Computed values

Compound & Symmetry & System & Method & Distance between the Ni-Ni neighbours that the load stretches most (at 25% tensile strain) [Å] & Distance between the Ni-Ni neighbours that the load stretches most (at 26.2% tensile strain) [Å] & Distance between the Ni-Ni neighbours that the load stretches most (at 27.5% tensile strain) [Å] \\
\hline
NiGe & Pnma & MnP-type structure, axes b < a < c, in tension along [100], other stresses relaxed & DFT-r2SCAN & 3.389 & 3.420 & 3.446 \\